HfO4Ti (100) (Pmn21, No. 31), 7.8 Å film | SevenNet-0 (machine-learned potential) | E_surf 0.5 J m⁻²
EuGe2-type BaSi2 (11-20), 8.2 Å film | DFT (PBEsol) | calculated electronic band gap 0.0 eV; vs measured: bulk BaSi2 (phase not stated): band gap = 1.3 eV (indirect, approximate)
TiTaAl4 (Amm2), (010) surface, 7.9 Å film | DFT (PBEsol) | vacuum work function 4.4 eV
WMoO6 (Imma) | DFT (LDA) | cell parameter a 7.470 Å | lattice constant b 7.471 Å | unit cell dimension c 7.812 Å | crystal density 5.725 g/cm³ | average nearest-neighbor distance ⟨dNN⟩ 1.814 Å | average distance from W to its 5 nearest neighbors 1.863 Å